Calculations on the ligand transfer F* + HCOOH → HCOO* + HF, which hands HCOO to a top Ga atom (originally bonded to 5 F) on GaF3(01-12) at its fivefold site (2.01 nm² cell) with r2SCAN+rVV10 yield a ZPVE correction to the activation barrier from the adsorbed state of -0.08 eV, a ΔZPE of the transition state relative to the separated reactants of 0.00 eV, a zero-point energy correction to the pre-reaction adsorption energy of 0.08 eV and a ZPE correction to the reaction energy (separated reactants → separated products) of -0.04 eV.
With r2SCAN+rVV10, we obtain for the etch step (*N)2(*NH)Si(NH2) + HCl(g) → (*N)2(*NH)SiCl + NH3(g) (HCl replacing NH2) on β-Si3N4(0001) with a NH2 coverage of 6.0 nm⁻² and a NH coverage of 6.0 nm⁻² (1.50 nm² cell) (remark: the saddle covers only a later part of the step) a ZPVE correction to the activation barrier from the adsorbed state of 0.01 eV and a ΔZPE of the transition state relative to the separated reactants of 0.16 eV.
With r2SCAN+rVV10, we obtain for the reaction Si-H* + CoCp2 → Si-C5H5* + CoH(C5H5) (ligand's swap with surface hydrogen) on Si(100)-(2×1)-H with singly H-terminated dimer atoms (1.18 nm² cell) a difference in zero-point energy between the transition state and the adsorbed state of -0.02 eV, a ZPE(TS) − ZPE(separated reactants) of -0.02 eV, a ΔZPE_ads before reaction of 0.01 eV and a ZPE correction to the reaction energy, separated reactants → separated products of -0.05 eV.
Calculations on the reaction Si3H8(g) → SiH(SiH3)2* + H* (dissociative adsorption; SiH(SiH3)2 goes to the Ge rest atom and H to the Ge adatom) at an adatom and the nearest rest atom (bare Ge and bare Ge) on clean adatom-covered Ge(111)-(2×2) surface (1.66 nm² cell) with r2SCAN+rVV10 yield a difference in zero-point energy between the transition state and the adsorbed state of -0.06 eV, a ZPE(TS) − ZPE(separated reactants) of -0.06 eV, a ΔZPE_ads before reaction of 0.00 eV and a ZPE(product) − ZPE(separated reactants) of -0.03 eV.
With r2SCAN+rVV10, we obtain for the reaction BCl* → B* + Cl* (decomposition of an adsorbed fragment; the group's Cl moves to a surface Si atom that is two bonds from its site) bridging the two atoms of one dimer (Si and Si) on otherwise clean Si0.5Ge0.5(001)-2×1 with its in-plane lattice constant fixed to that of Si (strain −2.0%) (2.36 nm² cell) (remark: one random arrangement of the alloy) a ZPVE correction to the activation barrier of -0.03 eV and a zero-point vibrational contribution to the energy of reaction of -0.01 eV.
With r2SCAN+rVV10, we obtain for the reaction Zn(CH3)2(g) → ZnCH3* + CH3* (dissociative adsorption; ZnCH3 goes to the Sb atom and CH3 to the Ga atom) at two bonded surface atoms (bare Ga and bare Sb) on GaSb(110) clean surface (1.58 nm² cell) a difference in zero-point energy between the transition state and the adsorbed state of 0.01 eV, a ZPE(TS) − ZPE(separated reactants) of 0.03 eV, a ΔZPE_ads before reaction of 0.01 eV and a ZPE(product) − ZPE(separated reactants) of 0.05 eV.
With r2SCAN+rVV10, we obtain for the etch step (*N)(*O)2Si(OH) + H2O(g) + H2O(g) → (*O)2Si(OH)2 + *NH + H2O(g) (H2O breaking the Si-N back bond, with a second H2O as the proton's relay) on NH2/OH/NH-terminated a-Si2N2O (1.7, 3.4 and 3.4 groups/nm², respectively) (at the Si that starts bonded to O at 1.62, O at 1.63, O at 1.63 and N at 1.71 Å, whose 1.71 Å bond breaks, 1.18 nm² cell) (remark: one patch of a glass that a learned potential made; one site of one small amorphous model; the surface is metastable, as it has a lower form) a change in zero-point energy from the adsorbed reactant to the transition state of -0.10 eV, a ΔZPE (separated reactants → TS) of 0.13 eV and a zero-point correction ΔE_ZPE to the adsorption energy of the co-adsorbed reactant pair of 0.22 eV.
With r2SCAN+rVV10, we obtain for the reaction O-H* + Cu(hfac)2 → O-Cu(hfac)* + Hhfac (first ligand exchange) on monoclinic HfO2(-111) with hydroxyl coverages of 2.3 OH/nm² (terminal) and 2.3 OH/nm² (bridging) (1.31 nm² cell) a difference in zero-point energy between the transition state and the adsorbed state of -0.05 eV, a ZPE(TS) − ZPE(separated reactants) of -0.06 eV and a ZPE correction to the reaction energy, separated reactants → separated products of 0.01 eV.
Calculations on the etch step (*O)2Si(OH)2 + H2O(g) → (*O)Si(OH)3 + *OH (H2O breaking the Si-O back bond, with a neighbouring group of the surface as the proton's relay; once the site has reacted with 1 H2O) on α-quartz SiO2(10-10) with a vicinal silanol density of 7.6 nm⁻² (1.31 nm² cell) with r2SCAN+rVV10 yield a change in zero-point energy from the adsorbed reactant to the transition state of -0.10 eV, a ΔZPE (separated reactants → TS) of 0.00 eV, a ZPE correction to E_ads (before reaction) of 0.11 eV and a ZPE correction to ΔE_rxn (product relative to separated reactants) of 0.08 eV.
With r2SCAN+rVV10, we obtain for the reaction WF5* → WF4* + F* (further dissociation; following WF6 → WF5* + F*; the grafted W is bonded to one Pt of the surface) on pristine Pt(111) surface (1.07 nm² cell) (remark: its electronic state is in doubt) a ZPVE correction to the activation barrier of 0.00 eV and a zero-point vibrational contribution to the energy of reaction of 0.00 eV.
With r2SCAN+rVV10, we obtain for the etch step CF4(g) → CF3 (on 1 C) + F (on 1 C) (CF4 breaking its C-F bond) on unterminated diamond(100) (2×1) with symmetric surface dimers (1.01 nm² cell) (remark: r2SCAN+rVV10's magnetism here may be an artefact) a change in zero-point energy from the adsorbed reactant to the transition state of -0.09 eV, a ΔZPE (separated reactants → TS) of -0.06 eV, a ZPE correction to E_ads (before reaction) of 0.03 eV and a ZPE correction to ΔE_rxn (product relative to separated reactants) of 0.06 eV.
Calculations on the reaction H2O(g) → OH* + H* (dissociative adsorption; OH goes to the Ga atom and H to the As atom) at two top atoms that face each other across a trough (bare Ga and bare As) on clean GaAs(110) (1.35 nm² cell) with r2SCAN+rVV10 yield a difference in zero-point energy between the transition state and the adsorbed state of -0.17 eV, a ZPE(TS) − ZPE(separated reactants) of -0.07 eV, a ΔZPE_ads before reaction of 0.10 eV and a ZPE(product) − ZPE(separated reactants) of -0.02 eV.
Calculations on the reaction C3H8(g) → CH(CH3)2* + H* (dissociative adsorption; CH(CH3)2 goes to the In adatom and H to the In rest atom) at an adatom and the nearest rest atom (bare In and bare In) on clean InN(0001)-2×2 with In adatoms (1.30 nm² cell) with r2SCAN+rVV10 (remark: its electronic state is in doubt; the path was followed in a higher electronic state; the surface has already gained unpaired spins) yield a difference in zero-point energy between the transition state and the adsorbed state of -0.19 eV and a ΔZPE_ads before reaction of 0.01 eV.
With r2SCAN+rVV10, we obtain for the ligand transfer O* + BF3 → O-BF2* + F*, which hands F to a top Al atom (originally bonded to 3 O) on bare (0001) surface of α-Al2O3 (1.37 nm² cell) a ZPVE correction to the activation barrier from the adsorbed state of -0.01 eV, a ΔZPE of the transition state relative to the separated reactants of 0.01 eV and a zero-point energy correction to the pre-reaction adsorption energy of 0.03 eV.
Calculations on the reaction H* + H* → H2(g) (recombinative desorption) at two top atoms that face each other across a trough (Ge-H and Sn-H) on H/Ge(110) (1.36 nm² cell) with r2SCAN+rVV10 yield a ZPVE correction to the activation barrier of -0.06 eV and a ΔE_ZPE of the reaction, with the products at infinite separation of -0.12 eV.
Calculations on the reaction AlMe2(OiPr) → AlMe(OiPr)* + Me* (dissociative adsorption) on bare TiN(100) (1.16 nm² cell) with r2SCAN+rVV10 (remark: its electronic state is in doubt) yield a difference in zero-point energy between the transition state and the adsorbed state of -0.05 eV, a ZPE(TS) − ZPE(separated reactants) of -0.01 eV and a ZPE(product) − ZPE(separated reactants) of 0.00 eV.